First-principles data

TiSn3O8 [P3m1, trigonal] by HSE (remark: doubtful: it includes the strain energy of another functional's geometry) → ΔH_mix relative to TiO2 (P63/mmc) and SnO2 (P63/mmc) -11.91 meV atom⁻¹